Relaxed structures from a DFT study of these cases:
- solid Ti(C16H29Si)(C7H7) (C16H29Si has SMILES Cc1c(C(C)C)c(C(C)C)c(C)[c-]1[Si](C)(C)C, C7H7 has SMILES C1=CC=C[CH-]C=C1); molecular crystal, hypothetical packing copied from the Zr analogue
- gaseous Ti(C16H29Si)(C7H7) (C16H29Si has SMILES Cc1c(C(C)C)c(C(C)C)c(C)[c-]1[Si](C)(C)C, C7H7 has SMILES C1=CC=C[CH-]C=C1); hypothetical packing copied from the Zr analogue

They can include metastable forms, forms that only their symmetry keeps from distorting, and reference structures, such as a clean host or a free molecule. Many lattices were held, and may come from another functional.

A free molecule (23 C, 36 H, 1 Si and 1 Ti atoms), relaxed in rev-vdW-DF2:
61
pbc="F F F"
H -2.804 2.528 -0.043
H -3.445 2.968 -1.646
H -1.769 3.354 -1.224
H -1.002 1.957 -3.387
H -2.736 1.724 -3.721
H -1.648 0.315 -3.6
H -2.974 -1.915 1.319
H -3.679 -3.131 0.223
H -2.025 -3.331 0.825
H -1.209 -3.441 -1.732
H -2.929 -3.315 -2.177
H -1.743 -2.159 -2.842
H 0.092 2.983 -1.537
H 1.53 2.159 -2.157
H 1.491 2.745 -0.482
H -0.15 -3.33 0.398
H 1.329 -3.097 -0.546
H 1.285 -2.641 1.169
H -3.054 0.591 -1.557
H -3.121 -1.146 -1.024
H 3.53 -2.444 0.776
H 3.22 -1.257 2.066
H 4.759 -1.228 1.179
H 3.708 2.205 -0.649
H 3.343 1.969 1.078
H 4.857 1.341 0.391
H 4.734 -0.773 -1.93
H 3.244 -1.719 -2.169
H 3.309 -0.021 -2.69
H -3.018 -0.272 2.751
H -2.932 1.975 2.062
H -1.224 -1.723 3.311
H -1.029 3.361 1.752
H 1.093 -1.242 3.364
H 1.249 2.832 2.115
H 2.189 0.79 2.851
C -2.557 2.597 -1.11
C -1.869 1.309 -3.183
C -2.755 -2.586 0.479
C -2.024 -2.731 -1.944
C 0.884 2.277 -1.268
C 0.695 -2.652 0.242
C -2.158 1.224 -1.671
C -2.273 -1.795 -0.746
C 3.673 -1.395 1.073
C 3.784 1.496 0.187
C 3.633 -0.723 -1.905
C -2.032 0.192 2.81
C -1.98 1.556 2.392
C -0.957 -0.675 3.16
C -0.839 2.393 2.22
C 0.439 -0.385 3.193
C 0.533 2.074 2.439
C 1.099 0.84 2.879
C -1.019 0.495 -0.98
C -1.072 -0.886 -0.557
C 0.333 0.943 -0.841
C 0.248 -1.273 -0.161
C 1.13 -0.142 -0.322
Si 3.01 -0.179 -0.208
Ti -0.4 0.415 1.304

A free molecule (23 C, 36 H, 1 Si and 1 Ti atoms, net moment 2 μB), relaxed in rev-vdW-DF2:
61
pbc="F F F"
H -2.851 2.373 -0.029
H -3.43 2.962 -1.609
H -1.763 3.286 -1.093
H -1.017 2.06 -3.413
H -2.747 1.812 -3.752
H -1.631 0.419 -3.709
H -2.962 -1.809 1.273
H -3.652 -3.112 0.271
H -1.987 -3.237 0.873
H -1.245 -3.515 -1.74
H -2.974 -3.388 -2.146
H -1.794 -2.271 -2.883
H 0.095 2.941 -1.661
H 1.58 2.144 -2.197
H 1.446 2.748 -0.535
H -0.137 -3.382 0.217
H 1.42 -3.089 -0.569
H 1.2 -2.685 1.144
H -3.04 0.557 -1.662
H -3.116 -1.17 -1.09
H 3.506 -2.452 0.769
H 3.151 -1.25 2.033
H 4.721 -1.232 1.201
H 3.698 2.198 -0.671
H 3.28 1.951 1.042
H 4.826 1.348 0.404
H 4.812 -0.78 -1.905
H 3.339 -1.738 -2.202
H 3.411 -0.041 -2.721
H -3.024 -0.222 2.919
H -2.947 2.017 2.226
H -1.213 -1.688 3.426
H -1.037 3.395 1.853
H 1.088 -1.173 3.559
H 1.228 2.903 2.302
H 2.182 0.834 2.944
C -2.564 2.534 -1.078
C -1.869 1.386 -3.239
C -2.736 -2.536 0.48
C -2.058 -2.805 -1.957
C 0.887 2.255 -1.344
C 0.701 -2.679 0.164
C -2.152 1.208 -1.735
C -2.271 -1.816 -0.796
C 3.64 -1.4 1.059
C 3.758 1.487 0.165
C 3.71 -0.739 -1.923
C -2.031 0.236 2.898
C -1.985 1.565 2.487
C -0.936 -0.653 3.21
C -0.83 2.404 2.266
C 0.426 -0.336 3.308
C 0.511 2.113 2.551
C 1.091 0.863 2.918
C -1.009 0.465 -1.067
C -1.062 -0.912 -0.644
C 0.34 0.915 -0.925
C 0.256 -1.299 -0.246
C 1.14 -0.168 -0.404
Si 3.012 -0.197 -0.255
Ti -0.383 0.396 1.24

The crystal (Ti(C16H29Si)(C7H7)), relaxed in rev-vdW-DF2 with the lattice free:
{"group": "Cmce", "cell": {"a": 14.541, "b": 13.769, "c": 20.75}, "sites": [["C", "8f", 0, 0.176, 0.2724], ["C", "8f", 0, 0.1825, 0.5426], ["C", "8f", 0, 0.2047, 0.915], ["C", "16g", 0.049, 0.1174, 0.7095], ["C", "16g", 0.0496, 0.0526, 0.8793], ["C", "16g", 0.0799, 0.1456, 0.9017], ["C", "16g", 0.0884, 0.217, 0.2598], ["C", "16g", 0.1051, 0.0972, 0.4287], ["C", "16g", 0.1078, 0.0366, 0.1338], ["C", "16g", 0.1101, 0.1915, 0.7314], ["C", "16g", 0.1359, 0.0852, 0.0701], ["C", "16g", 0.1782, 0.175, 0.9148], ["C", "16g", 0.1924, 0.0211, 0.1766], ["H", "8f", 0, 0.1086, 0.3002], ["H", "8f", 0, 0.1107, 0.5661], ["H", "16g", 0.0611, 0.2217, 0.5603], ["H", "16g", 0.064, 0.0889, 0.1599], ["H", "16g", 0.0766, 0.0966, 0.038], ["H", "16g", 0.0814, 0.049, 0.6953], ["H", "16g", 0.0911, 0.0191, 0.4357], ["H", "16g", 0.1253, 0.108, 0.3781], ["H", "16g", 0.1468, 0.1771, 0.2797], ["H", "16g", 0.165, 0.1155, 0.4588], ["H", "16g", 0.1681, 0.1563, 0.0798], ["H", "16g", 0.1728, 0.0092, 0.7763], ["H", "16g", 0.1813, 0.2269, 0.955], ["H", "16g", 0.1827, 0.1712, 0.7325], ["H", "16g", 0.1864, 0.0405, 0.0439], ["H", "16g", 0.2125, 0.2092, 0.8732], ["H", "16g", 0.2199, 0.1118, 0.9288], ["H", "16g", 0.226, 0.0917, 0.1852], ["H", "16g", 0.2437, 0.0275, 0.8454], ["Si", "8f", 0, 0.1699, 0.4522], ["Ti", "8f", 0, 0.1712, 0.8053]]}

A free molecule (23 C, 36 H, 1 Si and 1 Ti atoms), relaxed in rev-vdW-DF2:
61
pbc="F F F"
H 0.025 -3.619 0.475
H 0.134 -4.27 2.13
H 1.557 -3.532 1.378
H 0.456 -0.932 3.876
H 1.884 -1.704 3.153
H 0.71 -2.687 4.066
H -3.577 -0.12 1.342
H -3.828 0.814 2.839
H -3.299 1.634 1.357
H -1.895 1.57 4.247
H -0.219 1.365 3.669
H -1.294 2.542 2.883
H 2.036 -2.442 -0.609
H 2.915 -1.705 0.745
H 2.996 -0.977 -0.864
H -1.824 2.707 0.575
H -0.187 3.374 0.705
H -0.846 2.928 -0.882
H -1.035 -2.215 2.332
H -1.761 -0.491 2.949
H 1.835 0.621 -3.76
H 3 -0.344 -2.831
H 3.479 1.234 -3.491
H 3.357 2.613 0.445
H 4.12 1.095 -0.073
H 4.378 2.584 -1.016
H 2.194 3.699 -2.807
H 0.511 3.14 -2.72
H 1.239 4.004 -1.34
H -3.627 -1.754 -0.186
H -1.999 -3.406 -0.607
H -3.775 0.44 -1.076
H -0.112 -3.294 -2.044
H -2.339 1.501 -2.627
H 0.595 -1.494 -3.404
H -0.407 0.636 -3.676
C 0.465 -3.454 1.469
C 0.812 -1.84 3.369
C -3.19 0.712 1.946
C -1.257 1.546 3.349
C 2.324 -1.481 -0.16
C -0.807 2.63 0.173
C 0.033 -2.107 2.066
C -1.739 0.452 2.376
C 2.648 0.68 -3.021
C 3.633 2.013 -0.438
C 1.434 3.268 -2.133
C -2.92 -1.517 -0.984
C -1.936 -2.519 -1.24
C -3.015 -0.201 -1.525
C -0.807 -2.453 -2.108
C -2.151 0.438 -2.463
C -0.382 -1.37 -2.932
C -0.982 -0.084 -3.092
C 0.138 -0.898 1.157
C -0.712 0.26 1.272
C 1.145 -0.608 0.182
C -0.245 1.245 0.343
C 0.911 0.716 -0.345
Si 2.107 1.632 -1.481
Ti -0.905 -0.574 -0.932
